Simulation summary

Task: estimate the r²SCAN molecular dynamics result for the recoil ejection of H from the surface of H-passivated Si(100)-2×1 (one H on every dimer atom) after an uptake of 5.1 HCl/nm² (H recoil perpendicular to and away from the surface, site 1.55 Å below the outermost atom, 1 H–Si surface bond, cell area 1.18 nm², 0 K) (remark: this method missed its lab check on differences between elements' cohesive energies; from the kinematics of one elastic head-on hit from behind, so not a sputtering threshold).
Answer: minimum He ion energy to give the threshold recoil 6.25 eV, minimum Ne ion energy to give the threshold recoil 22.2 eV, minimum Ar ion energy to give the threshold recoil 41.8 eV, minimum Kr ion energy to give the threshold recoil 85.5 eV, minimum Xe ion energy to give the threshold recoil 133 eV and minimum electron energy to give the threshold recoil 1.84 keV

Q: What does r²SCAN molecular dynamics give for the recoil ejection of Cl from the surface of ruthenium (0001) (clean starting surface, added chlorine coverage 15.9 nm⁻²) (T = 0 K, cell area A = 0.76 nm², outward recoil ⊥ surface, outermost Cl bound to 1 surface Ru) (remark: this method missed its lab check on differences between elements' cohesive energies; may be off, as the trajectory didn't conserve energy well; from the kinematics of one elastic head-on hit from behind, so not a sputtering threshold)?
A: The minimum He ion energy to give the threshold recoil is 9.34 eV, the minimum Ne ion energy to give the threshold recoil is 3.68 eV, the minimum Ar ion energy to give the threshold recoil is 3.42 eV, the minimum Kr ion energy to give the threshold recoil is 4.07 eV, the minimum Xe ion energy to give the threshold recoil is 5.09 eV and the minimum electron energy to give the threshold recoil is 52.3 keV.

Q: What does r²SCAN molecular dynamics give for the recoil ejection of Mo from the surface of molybdenum (110) (clean starting surface, added fluorine coverage 4.8 nm⁻²) (outward normal recoil of Mo (10 Mo-Mo, 2 Mo-F surface bonds, depth 1.37 Å below the top atom), cell area 0.84 nm², 0 K) (remark: this method missed its lab check on differences between elements' cohesive energies; it probably has to squeeze past another atom; from the kinematics of one elastic head-on hit from behind, so not a sputtering threshold)?
A: The minimum He ion energy to give the threshold recoil is 57.0 eV, the minimum Ne ion energy to give the threshold recoil is 15.3 eV, the minimum Ar ion energy to give the threshold recoil is 10.6 eV, the minimum Kr ion energy to give the threshold recoil is 8.80 eV, the minimum Xe ion energy to give the threshold recoil is 8.98 eV and the minimum electron energy to give the threshold recoil is 297 keV.

Q: What does r²SCAN molecular dynamics give for the recoil ejection of Cl from the surface of Si0.5Ge0.5(100)-(2×1), with one H on each dimer atom, then modified (H replaced by Cl: 0.8 per nm²) (kick along the outward normal to the Cl atom, which has 1 Cl-Si bond to the surface and is outermost, 1.22 nm² cell at 0 K) (remark: not checked against measurements; from the kinematics of one elastic head-on hit from behind, so not a sputtering threshold)?
A: The minimum He ion energy to give the threshold recoil is 13.4 eV, the minimum Ne ion energy to give the threshold recoil is 5.27 eV, the minimum Ar ion energy to give the threshold recoil is 4.89 eV, the minimum Kr ion energy to give the threshold recoil is 5.83 eV, the minimum Xe ion energy to give the threshold recoil is 7.27 eV and the minimum electron energy to give the threshold recoil is 73.4 keV.

Task: estimate the r²SCAN molecular dynamics result for the recoil ejection of C from the surface of monolayer graphene in vacuum (0 K, 3.91 nm² cell, outermost C kicked outward along the normal, 3 C-C bonds to the surface) (remark: this method missed its lab check on differences between elements' cohesive energies; from the kinematics of one elastic head-on hit from behind, so not a sputtering threshold).
Answer: minimum He ion energy to give the threshold recoil 27.7 eV, minimum Ne ion energy to give the threshold recoil 22.2 eV, minimum Ar ion energy to give the threshold recoil 29.2 eV, minimum Kr ion energy to give the threshold recoil 47.4 eV, minimum Xe ion energy to give the threshold recoil 67.6 eV and minimum electron energy to give the threshold recoil 103 keV

Task: estimate the r²SCAN molecular dynamics result for the recoil ejection of O from the surface of rearranged form of fluorinated β-Ga2O3(010), with terminal F and bridging F (kick 50° from the outward normal at a random open azimuth to the O atom with 3 O-Ga bonds to the surface, 1.75 Å below the highest atom, 1.37 nm² cell at 0 K) (remark: not checked against measurements; it passes close to another atom; from the kinematics of one elastic head-on hit from behind, so not a sputtering threshold).
Answer: minimum He ion energy to give the threshold recoil 18.5 eV, minimum Ne ion energy to give the threshold recoil 12.0 eV, minimum Ar ion energy to give the threshold recoil 14.5 eV, minimum Kr ion energy to give the threshold recoil 22.0 eV, minimum Xe ion energy to give the threshold recoil 30.6 eV and minimum electron energy to give the threshold recoil 80.0 keV

Q: What does r²SCAN molecular dynamics give for the recoil ejection of P from the surface of clean GaP(110) (P knocked outward at 0° to the surface normal, starting 2.13 Å below the highest atom, 4 P-Ga bonds to the substrate, 1.25 nm² supercell at 0 K) (remark: not checked against measurements; it probably has to squeeze past another atom; a weaker kick sends it skimming sideways, and might free it in the end; from the kinematics of one elastic head-on hit from behind, so not a sputtering threshold)?
A: The minimum He ion energy to give the threshold recoil is 27.4 eV, the minimum Ne ion energy to give the threshold recoil is 11.6 eV, the minimum Ar ion energy to give the threshold recoil is 11.3 eV, the minimum Kr ion energy to give the threshold recoil is 14.1 eV, the minimum Xe ion energy to give the threshold recoil is 18.0 eV and the minimum electron energy to give the threshold recoil is 138 keV.

Task: estimate the r²SCAN molecular dynamics result for the recoil ejection of B from the surface of unsupported monolayer h-BN (outermost surface B, 3-fold coordinated to N, kicked straight out along the normal, lateral cell area 4.06 nm², 0 K) (remark: from the kinematics of one elastic head-on hit from behind, so not a sputtering threshold).
Answer: minimum He ion energy to give the threshold recoil 25.0 eV, minimum Ne ion energy to give the threshold recoil 21.7 eV, minimum Ar ion energy to give the threshold recoil 29.4 eV, minimum Kr ion energy to give the threshold recoil 48.7 eV, minimum Xe ion energy to give the threshold recoil 70.2 eV and minimum electron energy to give the threshold recoil 89.4 keV

Task: estimate the r²SCAN molecular dynamics result for the recoil ejection of S from the surface of copper (110) (clean starting surface, added sulfur coverage 1.4 nm⁻²) (outermost surface S, 5-fold coordinated to Cu, kicked straight out along the normal, lateral cell area 0.72 nm², 0 K) (remark: this method missed its lab check on differences between elements' cohesive energies; from the kinematics of one elastic head-on hit from behind, so not a sputtering threshold).
Answer: minimum He ion energy to give the threshold recoil 13.9 eV, minimum Ne ion energy to give the threshold recoil 5.78 eV, minimum Ar ion energy to give the threshold recoil 5.55 eV, minimum Kr ion energy to give the threshold recoil 6.85 eV, minimum Xe ion energy to give the threshold recoil 8.69 eV and minimum electron energy to give the threshold recoil 74.6 keV